With r²SCAN, we obtain for Mg8Mn in I4/mmm, No. 139 a number of 3d electrons per manganese atom in filled states of 5.6 and a centroid of the occupied Mn 3d PDOS (EF = 0) of -3.58 eV.